Simulation summary

[r²SCAN on HSE06 geometries] 4H-SiC, complex formed by a H interstitial defect and substitutional vanadium on the Si site, 4H polytype, charge -2, spin 1, on the quasi-cubic site of Si, about Cs symmetry, nucleus: C with 3 Si at 1.82 to 1.84 Å and 1 V at 2.07 Å, 2.07 Å from the atom with the most spin: integrated spin magnetization in the atom's Voronoi volume = 0.000 electrons
[r²SCAN + transition-state theory] H at an interstitial site in amorphous In-Ga-Zn oxide (In:Ga:Zn = 1:4:1 at. ratio), simulation cell of 174 atoms, sample ID 7 (remark: a learned potential made the glass; not checked against measurements): ratio of proton to deuteron diffusion coefficients at 100 °C = 1.3, ratio of proton to deuteron diffusion coefficients at 200 °C = 1.3, ratio of proton to deuteron diffusion coefficients at 300 °C = 1.3, ratio of proton to deuteron diffusion coefficients at 400 °C = 1.3
[DFT (r2SCAN)] amorphous Ga-Zn mixed oxide with a molar Ga-to-Zn ratio of 5:1, Ga atom (bonded to 5 O; 3.61 Å from the defect) at interstitial H (charge +1; as a hydroxyl; nearest metals Ga at 2.4 Å, Ga at 2.4 Å, Ga at 2.8 Å, Ga at 3.0 Å and Ga at 3.1 Å) (remark: such values missed their lab check; a learned potential made the glass): ⁷¹Ga QCC (C_Q) = 21.0 MHz, quadrupole asymmetry parameter η = 0.43
[transition-state theory on rev-vdW-DF2//r²SCAN+rVV10] TiN(100) clean surface, reaction SiH2I2 → SiH2I* + I* (dissociative adsorption), 1.16 nm² supercell (remark: r2SCAN+rVV10 missed its lab check on barriers; a barrierless path may exist; its electronic state is in doubt): log10 k (s⁻¹) for barrier crossing from the adsorbed state, 100 °C = 11.2, log10 k (s⁻¹) for barrier crossing from the adsorbed state, 200 °C = 11.4, log10 k (s⁻¹) for barrier crossing from the adsorbed state, 300 °C = 11.5, log10 k (s⁻¹) for barrier crossing from the adsorbed state, 400 °C = 11.6
[DFT (PBEsol)] Hf0.5Zr0.5O2:Ba (Pca2₁, 6.25% cation-site substitution, 3.12% of O sites vacant for charge balance), one Hf15Zr15Ba2O62 quasi-random supercell as a single-domain (111) film, equibiaxial strain of 0%, Voigt axes set with 1 on the long axis and 3 on the polarization vector counted from the fluorite structure (remark: not checked against measurements): stress-form piezoelectric constant (e33) = -1.53 C/m², stress-form piezoelectric constant (e31) = -1.48 C/m², stress-form piezoelectric constant (e32) = -1.94 C/m², stress-form piezoelectric constant (e15) = -0.32 C/m², stress-form piezoelectric constant (e24) = 0.53 C/m²
[rev-vdW-DF2] RuF5(a) → RuF4(a) + F(a) on the Ru(0001) surface with a preadsorbed oxygen density of 9.8 atoms/nm², supercell area of 1.02 nm² (remark: this method missed its lab check on clean surfaces' barriers): transition-state energy relative to the adsorbed reactant = 0.89 eV, ETS − E(gas-phase reactant) = -1.25 eV
[hybrid DFT (HSE06)] ZrHfO4 (Pc, No. 7), Y-N pair (Y_Zr–N_O), polar orthorhombic phase, Hf and Zr in alternate (001) planes, charge +1, spin 1/2, on the O site with 2 Hf and 1 Zr at a mean 2.11 Å, about C1 symmetry, nucleus: O with 1 N at 1.36 Å, 1 Hf at 2.10 Å and 1 Zr at 2.26 Å, 1.36 Å from the atom with the most spin: oxygen-17 hyperfine interaction tensor eigenvalue closest to zero = 16.0 MHz, intermediate-magnitude principal value of the ¹⁷O hyperfine tensor = 19.0 MHz, largest-magnitude principal value of the ¹⁷O hyperfine tensor = -103 MHz, core-polarisation term of the isotropic ¹⁷O HFCC = 32.3 MHz
[DFT (r2SCAN)] Ga2O3 (amorphous), O atom (bonded to 3 Ga; 2.80 Å from the defect) at an O vacancy (charge +2; the missing O was bonded to 3 Ga; nearest metals Ga at 2.1 Å, Ga at 2.2 Å, Ga at 3.0 Å, Ga at 3.1 Å and Ga at 3.3 Å) (remark: not checked against measurements; a learned potential made the glass; without the cell's charged background, about 0.2 eV higher per unit of positive charge; with the core hole its sign may differ): initial-state contribution to the O 1s binding energy shift from the average over O atoms in the defect-free film = 0.18 eV, change in the atom's initial-state O 1s binding energy on introducing the defect = 0.42 eV
[rev-vdW-DF2] Ir(EtCp)(chd) adsorbed on Ir(111) precovered with 5.6 NH per nm², 1.61 nm² cell, chd: 1,3-cyclohexadiene (remark: the layer rearranges into a lower form than its reference; the search may have missed a lower arrangement of the layer): Bader charge on the adsorbate (net) = -0.05 e, adsorption-induced work function change = 0.05 eV
[LAK on r²SCAN geometries] amorphous In-Ga mixed oxide with a molar In-to-Ga ratio of 2:1, O atom (bonded to 2 In and 1 Ga; 3.21 Å from the defect) at an O vacancy (charge 0; the missing O was bonded to 4 In; nearest metals In at 1.8 Å, In at 2.1 Å, In at 2.3 Å, In at 2.7 Å and Ga at 3.7 Å) (remark: such values missed their lab check; a learned potential made the glass): ¹⁷O QCC (C_Q) = 4.55 MHz
[r²SCAN molecular dynamics] (110) surface of aluminum, initially bare, with 6.7 fluorine atoms added per square nanometer, recoil ejection of AlF from the surface, recoil of 4.446 eV along the outward normal given to the entire AlF group with the ligands it shares with neighbours, 7 Al–Al and 1 F–Al surface bonds, Al 3.85 Å beneath the top atom, cell area 0.90 nm², 0 K, one trajectory: potential energy gained by the system at time 226.79 fs = 3.75 eV, potential energy gained by the system at time 295.44 fs = 3.60 eV, potential energy gained by the system at time 383.71 fs = 3.70 eV, potential energy gained by the system at time 485.05 fs = 3.68 eV, potential energy gained by the system at time 576.58 fs = 3.67 eV
[HSE06-D3//r²SCAN+rVV10] ZrCp(NMe2)3 adsorbed on Ge(100)-(2×1), with one OH and one H on each dimer, and every OH on the same side of the row, molecularly adsorbed at 0.78 per nm² (remark: not checked against measurements; at best metastable, as a reacted form is lower in r2SCAN+rVV10): adsorption energy (negative if bound) = -1.09 eV
[r²SCAN with semicore states] amorphous In-Zn oxide (In:Zn = 1:3), O atom (bonded to 1 In and 3 Zn at 2.02 to 2.36 Å), defect-free, quenched sample 7 (remark: such values missed their lab check; a learned potential made the glass; the sign means little, as η is near 1): ¹⁷O QCC (C_Q) = 1.45 MHz
[HISS] H_i near the interfaces of the HfO2/SiO2/Si(110) stack, 0.1 Å into the Si from interface 1, the upper (110) face of Si against SiO2, bonded to 1 O at charge +1, bonded to 1 Si at charge -1, Fermi level at the VBM of Si, against H2 molecules (remark: one site in one model; its depth differs with its charge; not checked against measurements): ΔHf (q = +1) = -0.15 eV
[r²SCAN+rVV10] clean Si(001)-2×1 with −1.5% in-plane biaxial strain, neutral Pb atom on Si's site, 2.29 nm² supercell: mean bond length ⟨d(Pb–host)⟩ for Pb at a site in the 6th atomic layer = 2.56 Å, mean Pb–host bond distance at a ninth-layer site = 2.56 Å
[hybrid DFT (HSE06)] rutile SnO2, substitutional Ca on the Sn site, total magnetization (μB): 2 for q = 0, 1 for q = -1: configuration coordinate displacement ΔQ for the 0/-1 transition = 3.12 amu^½ Å, peak atomic displacement for the 0/-1 charge-state pair = 0.16 Å